DFT results

crystal & space group & case & method & result \\
\hline
MnSrTeO6 & P312 & neutral H in an interstitial position, 27-site supercell & DD-r2SCANH & computed energy gap between occupied and unoccupied states 2.009 eV; total spin moment m_s of the cell 8 μ_B; largest local magnetic moment (spin contribution) 2.780 μ_B \\
Pb4Cd3S7 & Cm & neutral Cd vacancy (site 3 of 3), 42-atom cell & HSE06 & computed energy gap between occupied and unoccupied states 0.000 eV \\
Hg2AgBSe4 & I-4 & - & BEEF-vdW & computed energy gap between occupied and unoccupied states 0.000 eV \\
chalcopyrite MgSiAs2 & I-42d & Lu substituting for Mg, 1 in 16 & HSE06 & computed energy gap between occupied and unoccupied states 0.000 eV \\
Y5Sc3As8 (yttrium scandium arsenide) & R-3m & - & HSE06 & computed energy gap between occupied and unoccupied states 0.055 eV \\
ordered Sn0.125Ge0.25Si0.625 & Amm2 & Ga incorporated on the Sn sublattice, 1 of 4 replaced & HSE06 & computed energy gap between occupied and unoccupied states 0.000 eV \\
Ga2In2SeTe3 & P3m1 & - & rVV10 & computed energy gap between occupied and unoccupied states 0.153 eV \\
GeFCl & P1 & neutral Cl-site vacancy (2-fold site), 36-site supercell & r2SCANh & computed energy gap between occupied and unoccupied states 1.864 eV; total spin moment m_s of the cell 1 μ_B; largest local magnetic moment (spin contribution) 0.119 μ_B \\
YScN2 (yttrium scandium nitride) & C2 & P incorporated on the N sublattice (site 1 of 3), 1 of 24 replaced & PBEsol & computed energy gap between occupied and unoccupied states 0.000 eV \\
TiS2 (titanium sulfide) & I41/amd & Sb incorporated on the Ti sublattice, 1 of 8 replaced & HSE06 & computed energy gap between occupied and unoccupied states 0.000 eV \\
Co2BaP2O8 & R-3 & neutral P-on-Co antisite defect, 52-site supercell & HSE12s & computed energy gap between occupied and unoccupied states 2.450 eV; total spin moment m_s of the cell 20 μ_B; largest local magnetic moment (spin contribution) 2.732 μ_B \\
tetragonal MnKF3 & I4/mcm & Cr incorporated on the Mn sublattice, 1 of 8 replaced & HSE06 & computed energy gap between occupied and unoccupied states 3.408 eV; total spin moment m_s of the cell 1 μ_B; largest local magnetic moment (spin contribution) 4.426 μ_B \\
MgNa2H4Se2O10 & P-1 & Pb incorporated on the Na sublattice, 1 of 4 replaced & PBEsol & computed energy gap between occupied and unoccupied states 0.560 eV \\
ZnCu2GeTe4 & I-42m & - & SCAN & computed energy gap between occupied and unoccupied states 0.000 eV \\
Sb6S2Te7 & P-1 & neutral Te-site vacancy (site 2 of 4), 30-site supercell & LDA & computed energy gap between occupied and unoccupied states 0.123 eV \\
Ti3Pt2NiSi3 & Imm2 & neutral Ti-on-Pt antisite, 36-atom cell & HSE06 & computed energy gap between occupied and unoccupied states 0.018 eV; total spin moment m_s of the cell 4 μ_B; largest local magnetic moment (spin contribution) 1.265 μ_B \\